{"formula": "Al6 C6 Ca1 Mg2", "sg": "P-31m, #162", "xc": "GGA-PBEsol", "electron effective mass [m_e]": 0.42}
{"formula": "Br2 Ga1 I1", "sg": "C2/m, #12", "xc": "r2SCAN+D3(BJ)", "remark": "without LO-TO splitting", "top zone-centre optical mode [cm⁻¹]": 312}
{"formula": "Nb2CuC", "sg": "P63/mmc", "xc": "AM05", "electronic density of states near the Fermi level (within about 0.2 eV) [states/eV per atom]": 0.726}
{"formula": "S5 Te3 Ti4", "sg": "P3m1, #156", "case": "uniaxially strained by +2.4% along [11-20]", "xc": "rVV10", "lowest optical-branch frequency at the BZ center (negative for an imaginary mode) [cm⁻¹]": 13.78}
{"formula": "C4 Ge2 Si5 Sn1", "sg": "P3m1, #156", "xc": "SCAN", "electronic density of states near the Fermi level (within about 0.4 eV) [states/eV per atom]": 0.129}
{"formula": "PbI2 (lead(II) iodide)", "sg": "Cmc21, #36", "xc": "DD-r2SCANH", "calculated energy band gap [eV]": 3.41, "lab value": "PbI2 (P-3m1): band gap = 2.4 eV"}
{"formula": "ZnGa2Te4 (zinc gallium telluride)", "sg": "P-42m, #111", "xc": "r2SCAN meta-GGA", "calculated energy band gap [eV]": 1.03, "lab value": "ZnGa2Te4 (defect chalcopyrite, I-4): band gap = 1.35 eV (298 K)"}
{"formula": "Ag1 Cu3 In1 Mg1", "sg": "R3m, #160", "xc": "r2SCAN meta-GGA", "density [g/cm3]": 7.821, "mean nearest-neighbor separation [Å]": 2.647, "unit cell dimension a [Å]": 4.969, "length of lattice vector c [Å]": 13.04, "average distance from the In site to its 16 nearest neighbors [Å]": 3.019}
{"formula": "Al1 As1 In2 Sb2", "sg": "P3m1, #156", "case": "(0001) in-plane biaxial strain of -1%", "xc": "HSE06 hybrid DFT", "calculated E_g (direct) [eV]": 0.210, "energy relative to the unstrained structure [meV atom⁻¹]": 2.136, "average in-plane stress (tensile positive) [GPa]": -1.128}
{"formula": "CdHgZnTe3", "sg": "Cm", "xc": "HSE06 hybrid DFT", "calculated energy band gap [eV]": 1.09}
{"formula": "Al2 N1 P1", "sg": "P-4m2, #115", "xc": "DFT-LDA", "G_H [GPa]": 60.93, "modulus of elasticity (Hill average) [GPa]": 158.0, "c11 [GPa]": 203.3, "c12 [GPa]": 83.19, "c13 [GPa]": 106.8, "c33 [GPa]": 166.5}
{"formula": "BaMg2CdGa", "sg": "I4mm", "xc": "GGA-PBEsol", "lowest optical-branch frequency at the BZ center (negative for an imaginary mode) [cm⁻¹]": 76.81, "ρ_ab (phonon-limited, 300 K) [μΩ-cm]": 38.21, "phonon-limited resistivity along the c axis at 300 K [μΩ-cm]": 23.09, "EPC constant λ": 0.501, "electronic mean free path at T = 300 K [nm]": 6.375}